Calculated properties

tetragonal Ca5Mg3 (I4/mcm) by r2SCAN → energy of formation 0.0 eV per atom
triclinic Cr4OF11 (P-1) by r2SCAN+U → energy of formation -2.9 eV per atom
monoclinic RbLuGeSe3 (P21/m) by r2SCAN+rVV10 → energy of formation -1.4 eV per atom
monoclinic MnCl2F (C2/m) by r2SCAN+U → energy of formation -1.7 eV per atom
orthorhombic FrAuSn2 (Cmcm) by r2SCAN → energy of formation -0.3 eV per atom
orthorhombic Cu2AuZn5 (Fmmm) by r2SCAN → energy of formation -0.1 eV per atom
monoclinic K3Pb2NbS6 (C2/m) by r2SCAN+rVV10 → energy of formation -1.1 eV per atom
rhombohedral CsBa2ReO6 (R-3) by r2SCAN → energy of formation -2.4 eV per atom
trigonal Ba2Cd2O2TeSe (P3m1) by r2SCAN+rVV10 → energy of formation -1.8 eV per atom
rhombohedral Cs2AlPu3O12 (R-3m) by r2SCAN → energy of formation -2.6 eV per atom
monoclinic Na3Er2BiTe6 (C2/m) by r2SCAN+rVV10 → energy of formation -1.2 eV per atom
triclinic Ni3Pt2 (P-1) by r2SCAN → energy of formation -0.1 eV per atom
ScAgGa2 (Pnma) by r2SCAN → energy of formation -0.5 eV per atom
rhombohedral Ti3VSe6 (R-3) by r2SCAN → energy of formation -1.3 eV per atom
monoclinic CoAu2F8 (P21/c) by r2SCAN+U → energy of formation -1.5 eV per atom
triclinic C8H20Cl2N2O3Pt (P-1) by r2SCAN+rVV10 → energy of formation -0.4 eV per atom